First-principles data

formula & system & functional & remark & adsorption energy relative to that on the clean surface (positive = destabilized) [eV] \\
\hline
MoO$_2$F$_2$ adsorbed on Mo(110) with an Si precoverage of 10.7 nm⁻² & supercell area of 1.12 nm² & rev-vdW-DF2 & this method missed its lab check on clean surfaces; the surface itself rearranges; an adsorbed state may be short-lived; it may split as it lands & 1.87 \\
SiH2I adsorbed on Si-terminated CoSi2(111) precovered with 2.7 Me-amd per nm² & 1.49 nm² cell, Me-amd: N,N'-dimethylacetamidinate & optB88-vdW//rev-vdW-DF2 & the same calculation in rev-vdW-DF2 missed its lab check on clean surfaces; an adsorbed state may be short-lived; the layer has a lower arrangement that the search missed; the clean surface's cell may differ in width & -0.34 \\
CH3CH2I adsorbed on Ru(0001) precovered with 3.1 Me-amd per nm² & 1.59 nm² cell, Me-amd: N,N'-dimethylacetamidinate & rev-vdW-DF2 & this method missed its lab check on clean surfaces; the clean surface's cell may differ in width & 0.83 \\
AlH$_3$(N(CH$_3$)$_3$) adsorbed on Al/Sc-terminated Al$_3$Sc(111) precovered with 3.4 N(CH$_3$)$_2$ per nm² & supercell area of 1.16 nm² & rev-vdW-DF2 & this method missed its lab check on clean surfaces; the layer rearranges into a higher form than its reference, and a lower one may exist; an adsorbed state may be short-lived; it may split as it lands & 0.98 \\
RhCl(PF3)2 adsorbed on the Rh(111) surface precovered with 7.6 × 10^14 CO/cm² & slab area 1.57 × 10⁻¹⁴ cm² per cell & r²SCAN+rVV10//rev-vdW-DF2 & the same calculation in rev-vdW-DF2 missed its lab check on clean surfaces; it may split as it lands; the slab's lower magnetic state isn't used & 0.74 \\
Ir(EtCp)(cod) adsorbed on Ir(111) precovered with 3.7 CO per nm² & 1.61 nm² cell, cod: 1,5-cyclooctadiene & RPBE//rev-vdW-DF2 & the same calculation in rev-vdW-DF2 missed its lab check on clean surfaces; it binds differently on the clean surface & 0.64 \\